DFT results

gallium zinc oxide (amorphous, 1 Ga per 2 Zn), O atom (bonded to 2 Ga and 2 Zn at 1.86 to 2.45 Å), quenched sample no. 4, free of defects by HSE06 on r2SCAN geometries (remark: such values missed their lab check; a learned potential made the glass) → quadrupole coupling C_Q of ¹⁷O -3.80 MHz
indium gallium oxide (amorphous, 1 In per 2 Ga), O atom (bonded to 1 In and 2 Ga at 1.85 to 2.28 Å), quenched sample no. 3, free of defects by r²SCAN (remark: such values missed their lab check; a learned potential made the glass) → quadrupole coupling C_Q of ¹⁷O 3.01 MHz, field-gradient asymmetry η 0.68
amorphous In-Ga-Zn-O (In:Ga:Zn = 1:2:1), O atom (neighbours Zn at 1.99 Å (which has 4 O), Zn at 2.02 Å (5 O), In at 2.09 Å (5 O), In at 2.11 Å (6 O); 2.61 Å from the defect) at an O vacancy holding one H (charge +1; as H on metal; the missing O was bonded to 1 In and 2 Ga; nearest metals Ga at 1.6 Å, Ga at 2.8 Å, In at 2.8 Å, In at 2.9 Å and Zn at 3.2 Å) by LAK on r2SCAN geometries (remark: such values missed their lab check; a learned potential made the glass) → quadrupole coupling C_Q of ¹⁷O 2.41 MHz, field-gradient asymmetry η 0.32
gallium zinc oxide (amorphous, 1 Ga per 1 Zn), O atom (bonded to 2 Ga and 1 Zn; 2.10 Å from the defect) at interstitial H (charge +1; as a hydroxyl; nearest metals Zn at 2.4 Å, Ga at 2.4 Å, Zn at 2.4 Å, Ga at 2.6 Å and Zn at 3.0 Å) by HSE06 on r2SCAN geometries (remark: such values missed their lab check; a learned potential made the glass) → quadrupole coupling C_Q of ¹⁷O 4.46 MHz
gallium zinc oxide (amorphous, 2 Ga per 1 Zn), O atom (neighbours Ga at 1.87 Å (which has 4 O), Ga at 1.87 Å (4 O), Ga at 2.07 Å (3 O); 3.14 Å from the defect) at an O vacancy (charge 0; the missing O was bonded to 3 Ga; nearest metals Ga at 1.4 Å, Ga at 1.5 Å, Ga at 2.8 Å, Ga at 3.4 Å and Ga at 3.6 Å) by HSE06 on r2SCAN geometries (remark: such values missed their lab check; a learned potential made the glass; includes a lasting rearrangement of the glass) → quadrupole coupling C_Q of ¹⁷O 6.20 MHz, field-gradient asymmetry η 0.41
gallium zinc oxide (amorphous, 1 Ga per 5 Zn), O atom (bonded to 4 Zn; 3.60 Å from the defect) at an O vacancy holding one H (charge -1; as H on metal; the missing O was bonded to 1 Ga and 2 Zn; nearest metals Ga at 1.5 Å, Zn at 1.5 Å, Zn at 1.9 Å, Zn at 3.1 Å and Zn at 3.2 Å) by HSE06 on r2SCAN geometries (remark: such values missed their lab check; a learned potential made the glass; it may ionize in a larger cell; metals trap two of the electrons, and in HSE06 such forms are almost never as stable as charge +1; the sign means little, as η is near 1) → quadrupole coupling C_Q of ¹⁷O 2.73 MHz
amorphous In-Ga-Zn-O (In:Ga:Zn = 10:1:1), O atom (bonded to 3 In; 2.74 Å from the defect) at an O vacancy holding one H (charge -1; as H on metal; the missing O was bonded to 4 In; nearest metals In at 2.0 Å, In at 2.0 Å, In at 2.5 Å, In at 2.5 Å and Zn at 3.4 Å) by HSE06 on r2SCAN geometries (remark: such values missed their lab check; a learned potential made the glass; it may ionize in a larger cell; metals trap two of the electrons, and in HSE06 such forms are almost never as stable as charge +1) → quadrupole coupling C_Q of ¹⁷O 4.95 MHz
indium zinc oxide (amorphous, 2 In per 1 Zn), O atom (bonded to 3 In; 3.04 Å from the defect) at an O vacancy (charge 0; the missing O was bonded to 3 In; nearest metals In at 1.7 Å, In at 2.1 Å, In at 3.4 Å, In at 3.6 Å and In at 3.8 Å) by HSE06 on r2SCAN geometries (remark: such values missed their lab check; a learned potential made the glass; it may ionize in a larger cell) → quadrupole coupling C_Q of ¹⁷O 5.80 MHz
indium zinc oxide (amorphous, 1 In per 2 Zn), O atom (bonded to 4 Zn; 3.91 Å from the defect) at interstitial H (charge -1; as a hydroxyl; nearest metals Zn at 2.2 Å, Zn at 2.2 Å, Zn at 2.6 Å, In at 2.7 Å and In at 2.9 Å) by r²SCAN (remark: such values missed their lab check; a learned potential made the glass; it may ionize in a larger cell; metals trap two of the electrons, and in HSE06 such forms are almost never as stable as charge +1) → quadrupole coupling C_Q of ¹⁷O -1.92 MHz, field-gradient asymmetry η 0.82
amorphous In-Ga oxide (In:Ga = 1:5), O atom (bonded to 3 Ga at 1.87 to 1.94 Å), defect-free, quenched sample 3 by HSE06 on r2SCAN geometries (remark: such values missed their lab check; a learned potential made the glass) → quadrupole coupling C_Q of ¹⁷O 6.67 MHz
indium zinc oxide (amorphous, 1 In per 1 Zn), O atom (bonded to 2 In and 2 Zn; 3.97 Å from the defect) at interstitial H (charge -1; as a hydroxyl; nearest metals In at 2.6 Å, Zn at 2.6 Å, In at 2.6 Å, In at 2.9 Å and Zn at 2.9 Å) by LAK on r2SCAN geometries (remark: such values missed their lab check; a learned potential made the glass; metals trap two of the electrons, and in HSE06 such forms are almost never as stable as charge +1; includes a lasting rearrangement of the glass) → quadrupole coupling C_Q of ¹⁷O 2.13 MHz
amorphous In-Ga-Zn-O (In:Ga:Zn = 2:3:1), O atom (bonded to 1 In, 1 Ga and 1 Zn at 1.81 to 2.06 Å), quenched sample no. 7, free of defects by HSE06 on r2SCAN geometries (remark: such values missed their lab check; a learned potential made the glass) → quadrupole coupling C_Q of ¹⁷O 5.38 MHz
amorphous In-Zn oxide (In:Zn = 5:1), O atom (bonded to 4 In; 2.78 Å from the defect) at an O vacancy holding one H (charge +1; as H on metal; the missing O was bonded to 3 In and 1 Zn; nearest metals In at 2.1 Å, In at 2.2 Å, In at 2.6 Å, Zn at 3.3 Å and In at 3.4 Å) by r²SCAN (remark: such values missed their lab check; a learned potential made the glass) → quadrupole coupling C_Q of ¹⁷O -2.43 MHz, field-gradient asymmetry η 0.54
amorphous Ga-Zn oxide (Ga:Zn = 5:1), O atom (bonded to 3 Ga at 1.85 to 1.92 Å), defect-free, quenched sample 6 by r²SCAN (remark: such values missed their lab check; a learned potential made the glass) → quadrupole coupling C_Q of ¹⁷O 5.43 MHz, field-gradient asymmetry η 0.46
amorphous In-Ga oxide (In:Ga = 2:1), O atom (bonded to 3 In; 2.75 Å from the defect) at an O vacancy holding two H (charge 0; as two H on metals; the missing O was bonded to 2 In and 1 Ga; nearest metals Ga at 1.9 Å, In at 2.0 Å, In at 2.1 Å, In at 3.4 Å and In at 3.8 Å) by LAK on r2SCAN geometries (remark: such values missed their lab check; a learned potential made the glass; the structure isn't a minimum in HSE06; includes a lasting rearrangement of the glass) → quadrupole coupling C_Q of ¹⁷O 3.32 MHz
amorphous In-Ga-Zn oxide (In:Ga:Zn = 1:4:1), O atom (bonded to 3 Ga; 2.74 Å from the defect) at an O vacancy (charge 0; the missing O was bonded to 1 In and 2 Ga; nearest metals In at 1.2 Å, Ga at 1.6 Å, Ga at 3.2 Å, Ga at 3.3 Å and Ga at 3.4 Å) by r²SCAN (remark: such values missed their lab check; a learned potential made the glass; includes a lasting rearrangement of the glass) → quadrupole coupling C_Q of ¹⁷O 5.88 MHz, field-gradient asymmetry η 0.22
amorphous In-Ga-Zn-O (In:Ga:Zn = 1:1:2), O atom (bonded to 1 In, 1 Ga and 1 Zn at 1.81 to 2.02 Å), quenched sample no. 8, free of defects by r²SCAN (remark: such values missed their lab check; a learned potential made the glass) → quadrupole coupling C_Q of ¹⁷O 5.34 MHz, field-gradient asymmetry η 0.70
amorphous In-Ga-Zn-O (In:Ga:Zn = 5:1:6), O atom (bonded to 1 In and 2 Zn; 2.73 Å from the defect) at interstitial H (charge -1; as a hydroxyl; nearest metals Zn at 2.5 Å, Zn at 2.6 Å, Ga at 2.7 Å, In at 2.7 Å and In at 2.8 Å) by r²SCAN (remark: such values missed their lab check; a learned potential made the glass; it may ionize in a larger cell; metals trap two of the electrons, and in HSE06 such forms are almost never as stable as charge +1; includes a lasting rearrangement of the glass) → quadrupole coupling C_Q of ¹⁷O 4.42 MHz, field-gradient asymmetry η 0.49
amorphous In-Ga-Zn oxide (In:Ga:Zn = 3:2:1), O atom (bonded to 2 In, 1 Ga and 1 Zn; to 3 In, 1 Ga and 1 Zn without the defect; 3.92 Å from the defect) at interstitial H (charge -1; as a hydroxyl; nearest metals Ga at 2.3 Å, Ga at 2.5 Å, In at 2.6 Å, In at 3.1 Å and In at 3.2 Å) by LAK on r2SCAN geometries (remark: such values missed their lab check; a learned potential made the glass; metals trap two of the electrons, and in HSE06 such forms are almost never as stable as charge +1; includes a lasting rearrangement of the glass) → quadrupole coupling C_Q of ¹⁷O 2.46 MHz
amorphous In-Ga-Zn oxide (In:Ga:Zn = 2:1:1), O atom (bonded to 1 Ga and 3 Zn; 2.64 Å from the defect) at an O vacancy with one H 2.1 Å away (charge -1; as H on metal; the missing O was bonded to 2 Ga and 1 Zn; the metals nearest to the vacant site are Ga at 1.6 Å, Zn at 1.9 Å, Ga at 1.9 Å, Ga at 2.7 Å and Zn at 3.4 Å) by r²SCAN (remark: such values missed their lab check; a learned potential made the glass; it may ionize in a larger cell; metals trap two of the electrons, and in HSE06 such forms are almost never as stable as charge +1) → quadrupole coupling C_Q of ¹⁷O -2.50 MHz, field-gradient asymmetry η 0.71
amorphous In-Zn oxide (In:Zn = 1:5), O atom (bonded to 4 Zn; 3.87 Å from the defect) at interstitial H (charge -1; as a hydroxyl; nearest metals Zn at 2.2 Å, Zn at 2.3 Å, Zn at 2.4 Å, Zn at 2.4 Å and Zn at 2.5 Å) by HSE06 on r2SCAN geometries (remark: such values missed their lab check; a learned potential made the glass; metals trap two of the electrons, and in HSE06 such forms are almost never as stable as charge +1; includes a lasting rearrangement of the glass) → quadrupole coupling C_Q of ¹⁷O 1.46 MHz
amorphous In-Ga-Zn-O (In:Ga:Zn = 5:1:3), O atom (bonded to 3 In and 1 Zn; 2.48 Å from the defect) at interstitial H (charge +1; as a hydroxyl; nearest metals Zn at 2.6 Å, In at 2.6 Å, In at 2.7 Å, In at 2.7 Å and In at 2.8 Å) by LAK on r2SCAN geometries (remark: such values missed their lab check; a learned potential made the glass; the sign means little, as η is near 1) → quadrupole coupling C_Q of ¹⁷O 1.80 MHz
amorphous In-Ga oxide (In:Ga = 1:1), O atom (bonded to 2 In and 1 Ga; 3.55 Å from the defect) at an O vacancy with one H 4.3 Å away (charge -1; as H on metal; the missing O was bonded to 1 In and 2 Ga; the metals nearest to the vacant site are Ga at 1.6 Å, Ga at 1.7 Å, In at 1.8 Å, Ga at 2.7 Å and Ga at 4.2 Å) by LAK on r2SCAN geometries (remark: such values missed their lab check; a learned potential made the glass; metals trap two of the electrons, and in HSE06 such forms are almost never as stable as charge +1) → quadrupole coupling C_Q of ¹⁷O 4.52 MHz
amorphous In-Ga-Zn oxide (In:Ga:Zn = 1:3:6), O atom (bonded to 1 Ga and 2 Zn at 1.80 to 2.00 Å), defect-free, quenched sample 6 by r²SCAN (remark: such values missed their lab check; a learned potential made the glass) → quadrupole coupling C_Q of ¹⁷O 4.22 MHz, field-gradient asymmetry η 0.63
amorphous In-Ga-Zn-O (In:Ga:Zn = 2:1:3), O atom (bonded to 4 Zn; 3.03 Å from the defect) at interstitial H (charge -1; as a hydroxyl; nearest metals Zn at 2.4 Å, Zn at 2.5 Å, Ga at 2.5 Å, In at 2.8 Å and Ga at 3.0 Å) by HSE06 on r2SCAN geometries (remark: such values missed their lab check; a learned potential made the glass; metals trap two of the electrons, and in HSE06 such forms are almost never as stable as charge +1; includes a lasting rearrangement of the glass) → quadrupole coupling C_Q of ¹⁷O 1.74 MHz
indium zinc oxide (amorphous, 1 In per 3 Zn), O atom (bonded to 2 In and 2 Zn; 2.56 Å from the defect) at an O vacancy holding one H (charge -1; as H on metal; the missing O was bonded to 1 In and 3 Zn; nearest metals In at 1.5 Å, Zn at 1.8 Å, Zn at 1.9 Å, Zn at 2.2 Å and In at 3.3 Å) by LAK on r2SCAN geometries (remark: such values missed their lab check; a learned potential made the glass; it may ionize in a larger cell; metals trap two of the electrons, and in HSE06 such forms are almost never as stable as charge +1) → quadrupole coupling C_Q of ¹⁷O -1.56 MHz
amorphous In-Ga-Zn-O (In:Ga:Zn = 3:1:1), O atom (bonded to 3 In and 1 Zn at 1.96 to 2.18 Å), quenched sample no. 6, free of defects by HSE06 on r2SCAN geometries (remark: such values missed their lab check; a learned potential made the glass) → quadrupole coupling C_Q of ¹⁷O 1.85 MHz
amorphous Ga2O3, O atom (bonded to 3 Ga; to 4 Ga without the defect; 2.06 Å from the defect) at an O vacancy holding one H (charge -1; as H on metal; the missing O was bonded to 3 Ga; nearest metals Ga at 1.9 Å, Ga at 2.0 Å, Ga at 2.2 Å, Ga at 3.0 Å and Ga at 3.2 Å) by r²SCAN (remark: such values missed their lab check; a learned potential made the glass; metals trap two of the electrons) → quadrupole coupling C_Q of ¹⁷O 4.75 MHz, field-gradient asymmetry η 0.67
a-InGaZnO4, O atom (bonded to 2 In and 1 Ga; 3.09 Å from the defect) at an O vacancy with one H 2.2 Å away (charge -1; as H on metal; the missing O was bonded to 1 In, 1 Ga and 1 Zn; the metals nearest to the vacant site are In at 1.6 Å, Ga at 1.7 Å, Zn at 2.5 Å, Zn at 2.7 Å and Ga at 3.7 Å) by HSE06 on r2SCAN geometries (remark: such values missed their lab check; a learned potential made the glass; metals trap two of the electrons, and in HSE06 such forms are almost never as stable as charge +1) → quadrupole coupling C_Q of ¹⁷O 5.08 MHz